Calculated properties

DFT-PBEsol predicts that PdAu [R-3m] (4 + 4 superlattice) has a calculated band-gap energy of 0.00 eV.
DFT-HSE06 predicts that Al2PSb [R-3m] (remark: doubtful: it includes the strain energy of another functional's geometry) has a formation energy from the elements of -0.16 eV/atom.
DFT-PBEsol predicts that Cs3RbSn4Bi4 [Cm] has an average volume per atom of 41.7 A^3/atom.
HISS predicts that Zr6CN2 [P-31m] has an average volume per atom of 16.6 A^3/atom.